Simulation summary

* Mn4Pt3Ni (P4/mmm, No. 123): GGA-PBEsol compression modulus 179 GPa
* YNi2Si2 (I4/mmm, No. 139), under biaxial strain of +2% in the (110) plane: r2SCAN meta-GGA (remark: without LO-TO splitting) highest optical phonon frequency at Γ 357 cm^-1
* MnCuZn6 (P4/mmm): GGA-PBEsol (remark: doubtful: it relaxed to a cell whose proportions differ from the given one's by over 8%) net spin moment 0.36 μB/atom
* bismuth oxysulphide (Fmmm, No. 69): GGA-PBEsol (remark: doubtful: it relaxed to a cell whose proportions differ from the given one's by over 8%) maximum zone-centre phonon frequency ω_max of the modelled cell 498.3 cm^-1
* V3PtN (Pm-3m, No. 221): GGA-PBEsol density of states within about 0.2 eV of the Fermi energy 0.897 states/eV per atom, GH 137.4 GPa, polycrystalline Young's modulus (Hill) 353.0 GPa, elastic constant C11 483.5 GPa, elastic constant C12 167.8 GPa, elastic constant C44 125.3 GPa
* Cd4SSeTe2 (R3m, No. 160): GGA-PBEsol volume per atom 30.1 Å³ per atom
* LaYSeTe (R3m): r2SCAN meta-GGA ΔHf -1.93 eV per atom
* HfSnO4 (C2/c, No. 15): r²SCAN+SOC calculated direct band gap 4.017 eV